(001)-oriented monoclinic ZrO2 after surface hydroxylation (7.5 × 10¹⁴ OH/cm² in bridging sites), Al atom (in CH3AlCl; bonded to C and Cl, and to 3 O of the surface) of the adsorbed product of the step O-H* + AlMe2Cl → O-AlMeCl* + CH4, adsorption density 0.93 nm⁻²; PBEsol ΔSCF on r2SCAN+rVV10 geometries (remark: its lab check passed, but had no case like this; its calibration, in a metal, may not carry over; the product may have lower forms); E_B(Al 2p3/2) (adsorbate-free surface E_vac = 0, calibrated to one experimental line): 78.27 eV
polar orthorhombic (Pca21) ZrO2 with Lu on 6.25% of the cation sites and compensating vacancies on 1.56% of the O sites, (001) film, 0% biaxial strain, Zr30Lu2O63 SQS cell, homogeneous polarization switching via the tetragonal phase; r2SCAN+rVV10 (remark: not checked against measurements); energy barrier to polarisation reversal, ΔE_b: 31.6 meV per formula unit; energy of the switched state referenced to the as-built state, dopants staying on the same sites: 8.9 meV per formula unit; spontaneous polarisation along c, taken as half the switched charge: 48.9 μC/cm2
clean nickel (111) surface, ordered monolayer of the phosphonic acid C6H7O3P (R-PO(OH)2 → RPO3* + H2, R = phenyl), coverage 4.81 molecules nm⁻², 2 per surface cell; optB88-vdW on rev-vdW-DF2 geometries (remark: not checked against measurements; uncertain by about 0.2 μB); adsorption-induced change in the spin magnetic moment of the ferromagnetic slab: 0.8 μB per molecule
aqueous cleavage of the Si-O bond of Si(CH3)2-O in the ring Si(CH3)2O(SiH2O)3 (a cluster model of a low-k organosilicate) by HF with H3O⁺, extra explicit H2O: 3, etchant: 1 mol/L, preassociated, pathway: direct, no adduct; B3LYP-D4/C-PCM (remark: this method missed its lab check); G(top) − G(bottom) at 25 °C for the two points that set the ωB97M-V barrier: 99.2 kJ mol⁻¹